DFT results

Pd4AuIn in C2/m, (100) surface, 8.4 Å film by HSE06 -> average DOS within approximately ±0.2 eV of the Fermi level 0.341 states/eV per atom
Fe3Pt2Pd in P2/m by PBEsol -> E_f -0.2 eV atom⁻¹
MgLa2Zn in No. 225 by PET-MAD-S 1.6 (machine-learned potential) -> GH 10.54 GPa, Young's modulus (Voigt–Reuss–Hill average) 28.71 GPa, single-crystal elastic constant C11 39.17 GPa, single-crystal elastic constant C12 32.43 GPa, single-crystal elastic constant C44 21.52 GPa, Hill-averaged Poisson ratio 0.362
theta-TaN in No. 187, Cl_N center, 1 in 18 by r2SCAN+rVV10 -> average DOS within approximately ±0.4 eV of the Fermi level 0.144 states/eV per atom
ScSeCl in No. 59, 2D slab, 3 layers by rVV10 -> calculated electronic band gap 1.3 eV
SrCuBi in P-6m2, Sn substituting for Bi, 1 in 8 by PBEsol (remark: doubtful) -> average DOS within approximately ±0.4 eV of the Fermi level 0.321 states/eV per atom
kesterite-type Cu2ZnGeS4, Si_Zn center, 1 in 5 by PBEsol -> energy of substitution 2.2 eV
Mg4IrPtAl2 in No. 187, (11-20) surface plane, 4.3 Å film by SG4 -> average DOS within approximately ±0.2 eV of the Fermi level 0.610 states/eV per atom
TaPt2Pd in No. 59, (001) surface plane, 14.5 Å film by r2SCAN+SOC -> calculated electronic band gap 0.0 eV
MnGa2SbO8 in No. 65, neutral V_O center (next to 2 Ga and 1 Sb), 24-atom cell by r2SCAN -> average nearest-neighbor outward relaxation at the defect site 0.271 angstrom, maximum host-atom displacement Δr_max 0.357 angstrom
GdNi2Pd2In in No. 44 by SevenNet-0 (machine-learned potential) -> Debye temperature derived from elastic moduli 232.3 K
CsKNiCl5 in No. 44 by HSE06 -> E_f -1.5 eV atom⁻¹
K8Na3LiP4 in Imm2 by PBEsol -> CBM effective mass 0.14 m₀
Fe4Pt4Ni in I4/mmm by EAM (force field) -> V/N 12 Å³ per atom
MnPt3O8 in No. 166 by GAM (remark: not the ground state) -> CBM effective mass 2.93 m₀
Y2Sc4As3Te3 in No. 2 by r2SCAN -> calculated electronic band gap 0.0 eV
Mg4AuZn3 in No. 166, Ag_Au center, 1 in 4 by HSE06 -> average DOS within approximately ±0.4 eV of the Fermi level 0.270 states/eV per atom
Mg3RhCu2 in No. 123, (110) surface plane, 6.6 Å film by v2-sregTM (remark: doubtful) -> average DOS within approximately ±0.2 eV of the Fermi level 0.337 states/eV per atom
La2AuGe, (110)-oriented film, about 10 Å thick (on the ordered crystal's own axes), with Lu for the outermost La by r2SCAN -> work function 3.7 eV
K5CuSb2 in No. 166, (10-10) surface plane, 5.1 Å film by PBEsol -> surface energy per unit area 0.3 J m⁻²
Cd4SSe3 in No. 12, (010) surface plane, 3.9 Å film by PET-OMat-S (machine-learned potential) -> surface energy per unit area 0.3 J m⁻²
MoSn2O6 in No. 136, (001) surface plane, 14.6 Å film by r2SCAN -> net magnetization 0.1 μ_B/atom
Sr3AuIn3Ge2 in No. 189, (10-10) surface plane, 6.5 Å film by vdW-DF3-opt2 (remark: doubtful: it includes the strain energy of another functional's geometry) -> surface energy per unit area 0.9 J m⁻²
Co6Pd in No. 166 by PET-OMat-S (machine-learned potential) -> GH 91.87 GPa, Young's modulus (Voigt–Reuss–Hill average) 234.3 GPa, single-crystal elastic constant C11 332.4 GPa, single-crystal elastic constant C12 118.3 GPa, single-crystal elastic constant C13 81.60 GPa, single-crystal elastic constant C33 338.4 GPa